Computed values

* hexagonal germanium oxide, N–Al defect pair (N$_{\mathrm{O}}$–Al$_{\mathrm{Ge}}$), charge +1, spin 1/2, about C1 symmetry, nucleus: Ge with 4 O at 1.71 to 1.77 Å, 4.21 Å from the atom with the most spin: HSE06 (remark: the sign means little, as η is near 1) C$_{Q}$(⁷³Ge) -23.1 MHz, η 1